First-principles data

Compound	Symmetry	System	Functional	Remark	Result	expt.
ZnSnAsSb	R3m	(11-20) surface, 10.6 Å film	PBE+D3(BJ)	-	IP 4.80 eV	-
TiGeSi(1 0 0)	Fdd2	4.9 Å film	MACE-MPA-0 (machine-learned potential)	-	surface energy σ 1.18 J m-2	-
theta-alumina	-	neutral point defect Va_O (site 3 of 3), 30-atom cell	HSE06@PBE	-	calculated maximum bandgap in the neighbourhood of the Fermi energy 4.446 eV; calculated HOMO-LUMO gap 4.446 eV	undoped Al2O3 (θ, C2/m): band gap 7.4 eV
zinc-blende SiGe	F-43m	(110) surface, 15.9 Å film, hydrogen-capped	PBE	-	IP 4.47 eV	-
HfZrSeS5	-	two-dimensional (2D) nanosheet	LDA	doubtful	EA 5.11 eV	-
cubic sodium selenoantimonate(0 0 1)	-	18.5 Å film	r2SCAN+D4	doubtful: it includes the strain energy of another functional's geometry	surface energy σ 0.30 J m-2	-
moganite (silica)	C2/c	(0 0 1) slab, 10.3 Å film	r2SCAN	-	mean nearest-neighbor separation 1.577 Å; film thickness measured between the outermost atomic centers 9.046 Å; minimum atomic pair distance r_min 1.528 Å	-
InScAlN3	P3m1	point defect O_N (next to 3 In and 3 Sc), 16.7% O	PBE	doubtful	net spin magnetization integrated over the cell 0.249 μB; highest spin magnetic moment among all atomic sites 0.079 μB	-
Pt2GeSi	P21	-	PET-MAD-S 1.6 (machine-learned potential)	doubtful	formation energy from the elements -0.42 eV atom⁻¹	-
Ru2CoCuAl2	P2/m	-	PBE	-	volume per atom 12.9 Å³ per atom	-
natisite-type lithium titanium silicate	-	point defect Bi_Ti, 1 in 4	MACE-MPA-0 (machine-learned potential)	-	substitution energy 7.15 eV	-
Ag3Zn	Pm-3m	-	PBE	-	Fermi velocity averaged over the Fermi surface 11.85 10⁵ m/s	-
MoSSe	-	point defect Ta_Mo in a sheet, 1 in 12	PBE	doubtful	vacuum work function 5.15 eV	-
Li2CdPb	Fm-3m	point defect In_Cd, 1 in 8	SevenNet-l3i5 (machine-learned potential)	-	substitution energy -0.02 eV	-
Zr2TaC2N	I4/mmm	(001) surface, 20.5 Å film	LDA	doubtful: it includes the strain energy of another functional's geometry	surface energy σ 2.06 J m-2	-
Cu	Fm-3m	-	PBE	-	density of states within about 0.2 eV of the Fermi energy 0.294 states/eV per atom; Fermi velocity averaged over the Fermi surface 11.23 10⁵ m/s	-